Calculated properties

hexagonal BaCoPd4(30-31) in P-6m2, hexagonal by GGA-PBEsol → surface energy 1.34 J/m²
rhombohedral CaPbO3 in R3c, rhombohedral by r²SCAN → density 6.92 g/cm³, energy above competing phases 25 meV/atom, cohesive energy 4.62 eV/atom
rhombohedral TaCo3CuAs4 in R3m, rhombohedral by r²SCAN+rVV10 → net moment 0.00 μB per atom
cubic Li2BeF4 in Fd-3m, cubic by r²SCAN → bulk modulus 87 GPa
hexagonal Sc2Ni3Si(11-22) in P6_3/mmc, hexagonal, no spin by r²SCAN → surface energy 2.01 J/m²
hexagonal Mn2BN in P-6m2, hexagonal by r²SCAN, quasi-harmonic to first order → mean linear thermal expansion at 300 K by r2SCAN 6.2 10⁻⁶/K, mean linear thermal expansion from 300 to 1000 K by r2SCAN 8.1 10⁻⁶/K, mean Grüneisen parameter at 300 K by r2SCAN 1.68, thermal pressure coefficient at 300 K by r2SCAN 6.17 MPa/K
Co3Ag3Sb4 in Pm by r²SCAN+rVV10 (remark: the magnetic order is undecided) → largest atomic moment 0.56 μB, magnetisation 0.00 T, size of the spin polarisation at Fermi level 0.00 %
tetragonal SrCu2Sn2Bi4 in P4/mmm, tetragonal by r²SCAN → net moment 0.00 μB per atom
La5P3Te in Cm by HSE → net moment 0.03 μB per atom
tetragonal Mn7C in I4/mmm, tetragonal by r²SCAN (remark: the magnetic order is undecided) → largest atomic moment 3.84 μB, magnetisation 0.38 T, size of the spin polarisation at Fermi level 27 %
monoclinic Ba2LaTaO6 in P2_1/c, monoclinic by the RPA on formation and cohesion (on r²SCAN's orbitals) → formation energy by the RPA -3.35 eV per atom
tetragonal BaTi5Al3 in P4/mmm, tetragonal by r²SCAN → density 3.98 g/cm³, energy above competing phases 251 meV/atom, cohesive energy 4.10 eV/atom, states at Fermi level 0.63 per eV per atom